According to LDA, a Cu atom occupying a Cr lattice site in WCrMn4 [#216] (sublattice concentration 1/4) has a DOS near EF (about ±0.4 eV) of 1.307 states/eV per atom, a total magnetic moment per cell of 0.004 μB and a maximum local spin moment of 0.003 μB.

At the GGA-PBEsol level, PdCu2Sn4 [#166] shows a DOS near EF (about ±0.2 eV) of 0.368 states/eV per atom.

According to HSE, neutral antisite Pt on the Pd sublattice in PtPdSi [#129] (24 atoms/cell) has a DOS near EF (about ±0.4 eV) of 0.157 states/eV per atom.

At the WC level, a Co atom occupying a Ni lattice site in LaRh2NiB [#10] (sublattice concentration 1/6) (remark: doubtful: it includes the strain energy of another functional's geometry) shows a substitutional energy of 0.30 eV.

According to GW (G0W0 from r²SCAN), IrSbS [#29] has a computed smallest valence-to-conduction band gap at the same k-point of 2.187 eV.

At the GGA-PBEsol level, a neutral Ar interstitial in CuFeSe2 [#111] (32 atoms/cell) shows a DOS near EF (about ±0.4 eV) of 0.472 states/eV per atom, a total magnetic moment per cell of 0.001 μB and a maximum local spin moment of 2.796 μB.

According to optB86b-vdW, a Zr atom occupying a Hf lattice site (9-fold site) in Hf3Ni2Ge3 [#63] (dopant: Zr, 16.7%) has a DOS near EF (about ±0.4 eV) of 0.544 states/eV per atom.

According to r²SCAN, a Zr atom occupying a Mg lattice site in akimotoite (MgSiO3) (sublattice concentration 1/8) has a substitutional energy of 4.38 eV.

At the r²SCAN level, a neutral Sn vacancy in Pb2Sn2SSe3 [#166] (pure-element reservoirs, 32-atom supercell) shows an energy of formation of 0.88 eV.

According to r²SCAN+SOC, neutral antisite Al on the Hf sublattice in Al4HfZr2C6 [#166] (52 atoms/cell) has a DOS near EF (about ±0.4 eV) of 0.175 states/eV per atom.

According to r²SCAN+rVV10, a Fe atom occupying a Mo lattice site (next to 4 Mo, 1 Ta and 3 Ti) in Ti3TaMo8 [#71] (sublattice concentration 1/24) has a substitutional energy of 0.72 eV.

According to GGA-PBEsol, InSn2 [#139] has a DOS near EF (about ±0.2 eV) of 0.520 states/eV per atom.

At the HSE level, Sr2Sb2O4BrCl [#6] shows an a-axis lattice constant of 7.072 Å, a lattice constant b of 4.170 Å, a lattice parameter c of 7.729 Å, a ρ of 4.485 g cm⁻³, an average nearest-neighbor distance of 2.290 Å and a lattice parameter β (conventional cell) of 103.7 °.

At the GGA-PBEsol level, a neutral Cu vacancy (site 1 of 3) in Sr2Cu4InGe3 [P-4m2] (30-atom cell) shows a DOS near EF (about ±0.4 eV) of 0.454 states/eV per atom.

According to WC, a Ni atom occupying a Co lattice site in CaCoGa4 [#11] (sublattice concentration 1/4) (remark: doubtful: it includes the strain energy of another functional's geometry) has a substitutional energy of -0.49 eV.

According to HISS, a (110)-oriented surface of RhCu5 [#123] (11.0 Å slab) has a computed energy gap of 0.00 eV.